First-principles data

Crystal  Symmetry  System  Method  Result
mullite-type Mn2O5Pr  -  -  HSE06 (on a learned potential's structures, which DFT didn't relax again where its forces were small, with any size correction from that potential's own relaxations, and in HSE06's lattice)  hydrogen interstitial migration energy along the most favorable pathway (HSE06) 1.13 eV
Bi2CeO4Se  P4/mmm  -  hybrid DFT (HSE06)  calculated band gap Eg 1.07 eV
Hf6CO  P-31c  (2-1-12) surface  r2SCAN+rVV10  surface energy γ 2.31 J m⁻²
Ag2MgS4Sn  Pc  neutral S vacancy defect, S-rich growth conditions  r2SCAN+rVV10  E_f 1.85 eV
SrAu2Ge2  I4/mmm  neutral Sr vacancy  DFT (LDA)  total magnetic moment change ΔM upon vacancy formation 0.00 μB
ScTiGe4  Amm2  (111) surface  r2SCAN+rVV10  surface energy γ 1.42 J m⁻²
Zr2Co3Ni4  Fmmm  -  DFT (r2SCAN)  average formation energy E_f for a vacancy set 1.77 eV
Ba7LiO32W8  I-4  -  B3LYP  largest atomic magnetic moment 0.12 μB; magnetization 0.01 T